SnZnHg2S4 (space group P-42m) by rev-vdW-DF2 (remark: doubtful: the cell and its end members may not have kept one structure) → formation energy referenced to the P-43m phases of SnHg3S4 and SnZn3S4 -5.593 meV atom⁻¹